Crystal; Space group; Case; Method; Remark; Result
pristine RuAl(110); -; "C atom (in C10H9Ru; bonded to H, 2 C and Ru, and to Ru of the surface) of reacted RuCp2 (split into C10H9Ru (on Al and Ru) and H (on Ru)), coverage 1.00 × 10¹⁴ cm⁻²"; PBEsol ΔSCF on r2SCAN+rVV10 geometries; "not checked against measurements; other products may be lower"; C 1s CLS (reference: C bonded to H, 2 C and Ru in RuCp2 gas, adsorbate-free surface WF added) -0.79 eV
gas-phase dissociative ionization e⁻ + Hf(NMe2)2(OH) → Hf(NMe2)(OH) + NMe2⁺ + 2 e⁻; -; -; r2SCAN-D4//ωB97X-D3(BJ); "not checked against measurements; a ground state's spin is unsure; the ion is taken intact, though it has a lower isomer"; thermochemical threshold at 0 K 12.61 eV
Cl⁺ elimination from BCl2I⁺ in vacuum to yield BClI; -; -; ωB97M-V//ωB97X-D3(BJ); not checked against measurements; reaction energy for dissociation at 0 K 8.39 eV
InAl7N8; Cm; Be-on-Al substitution (BeAl), ordered alloy, Wyckoff position 4b, coordinated by 4 N at an average distance of 1.89 Å; HSE06; "the host's gap may be too narrow; not checked against measurements"; "ε(0/-1) − Ev 1.00 eV; Ec − ε(0/-1) 3.55 eV"
Ge-substituted wurtzite Al0.67Sc0.33N (cation-site fraction 6.25%) with compensating cation vacancies (cation-site fraction 2.08%); -; zero stress, single Al28Sc16Ge3N48 SQS, monodomain state; LDA; the same calculation in r2SCAN+rVV10 missed its lab check; "piezoelectric strain coefficient d33 29.0 pm/V; piezoelectric strain coefficient d31 -9.9 pm/V; piezoelectric strain coefficient d15 -2.8 pm/V; d33,f of a substrate-clamped film along the c axis 15.23 pm/V"
reaction SiH3CH3* → SiH2CH3* + H* on Si-terminated ZrSi2(021) (axes c < a < b); -; -; RPBE//rev-vdW-DF2; DFT didn't follow the whole path; saddle-point energy with respect to the gaseous reactant 0.44 eV
B1-phase GaN with Zn occupying 8.33% and Zr occupying 8.33% of cation sites; -; zero external stress, random alloy modelled by one Ga40Zn4Zr4N48 SQS; PBEsol; the same calculation in r2SCAN+rVV10 missed its lab check; total energy difference with respect to the wurtzite phase 660.9 meV per formula unit
Cu/Cu(100), single adatom at a close-packed step with alternating Cu and Co edge atoms; -; -; RPBE; "the same calculation in r2SCAN+rVV10 missed its lab check on barriers; the added element's arrangement is assumed"; "diffusion barrier for hops on the terrace above the step 0.500 eV; ledge diffusion barrier, hopping at the foot of the step 0.297 eV; step-descent barrier by hopping, from the upper step edge 0.655 eV; Schwoebel barrier for hopping over the step edge (descent saddle less terrace saddle) 0.120 eV; step-descent barrier by exchange, from the upper step edge 0.487 eV; Schwoebel barrier for exchange at the step edge (descent saddle less terrace saddle) -0.047 eV"
gaseous BMeF2⁺; -; doublet, cation of: difluoro(methyl)borane; ωB97X-D3(BJ); a structure keeps a stray imaginary mode; maximum Hirshfeld spin population on a single F atom 0.10
SiHF2* dissociation to SiF2* + H* on the CoSi(100) surface exposing both Co and Si; -; -; harmonic transition-state theory on rev-vdW-DF2; "this method missed its lab check on barriers; a stray imaginary mode, so a lower structure may lie near; no saddle was found on the path"; "log10(k1/s⁻¹), forward step, T = 200 °C 12.1; log10(k1/s⁻¹), forward step, T = 300 °C 12.5; log10(k1/s⁻¹), forward step, T = 400 °C 12.8; log10 of the reverse reaction rate per site in s⁻¹ at unit coverages and 300 °C 13.1"
amorphous In-Ga-Zn oxide (In:Ga:Zn = 3:2:1); -; "Zn atom (neighbours O at 1.94, 2.04, 2.10 and 2.10 Å; nearest metal Ga at 2.81 Å; 3.31 Å from the defect) at an O vacancy holding one H (charge 0; as H on metal; the missing O was bonded to 2 In and 1 Ga; nearest metals Ga at 1.9 Å, In at 2.0 Å, In at 2.3 Å, Ga at 3.3 Å and Zn at 3.4 Å)"; LAK on r2SCAN geometries; "not checked against measurements; a learned potential made the glass; it may ionize in a larger cell; the isotropic part lacks core polarization; this form is never the stable one in HSE06"; "⁶⁷Zn Fermi contact coupling constant 47.4 MHz; principal value of A(⁶⁷Zn) with the smallest magnitude 41.1 MHz; principal ⁶⁷Zn HFCC (middle in magnitude) 42.6 MHz; zinc-67 principal hyperfine parameter A of largest magnitude 58.6 MHz"
GaBr3 adsorbed on hydroxylated α-Al2O3(0001), with 15.3 bridging OH per nm²; -; coverage 0.73 per nm², intact; RPBE-D3//r2SCAN+rVV10; "not checked against measurements; counts from the monomer, though the vapour can be largely dimers"; adsorption energy (negative if bound) -1.79 eV